[r2SCAN on r2SCAN+rVV10 geometries] (111) surface of iridium with 25% of its fcc hollows occupied by oxygen in a 2×2 superstructure, surface Ir atom (bonded to O and 9 Ir, and to C of the adsorbate; 1.0 Å below the adsorbate-free surface's top heavy atom) beside intact adsorbed COS, coverage 0.98 per nm² (remark: at best metastable, as a reacted form is lower): ground-state partial charge on Ir from Bader analysis = 0.29 e, Bader charge of Ir with the core hole (hole charge included) = 0.12 e